Simulation summary

Q: What does r2SCAN give for an In atom (neighbours O at 2.08, 2.09, 2.10 and 2.33 Å; nearest metal Zn at 3.01 Å; 1.84 Å from the defect) with the most spin in its sphere at an O vacancy (charge +1; the missing O was bonded to 2 In and 2 Zn; nearest metals In at 1.8 Å, In at 2.1 Å, Zn at 2.2 Å, Zn at 2.3 Å and Ga at 3.4 Å) in low-density amorphous InGaZnO4 (5.24 g/cm³) (remark: not checked against measurements; a learned potential made the glass; this method's Ga and In couplings were 30 to 70% too small in two measured radicals; the isotropic part lacks core polarization; this form is never the stable one in HSE06)?
A: The ¹¹⁵In hyperfine tensor average (A_xx + A_yy + A_zz)/3 is 3239 MHz, the ¹¹⁵In hyperfine coupling tensor principal component (smallest in magnitude) is 3139 MHz, the ¹¹⁵In hyperfine coupling tensor principal component (intermediate in magnitude) is 3142 MHz and the A_max(¹¹⁵In) (hyperfine principal value of largest magnitude) is 3437 MHz.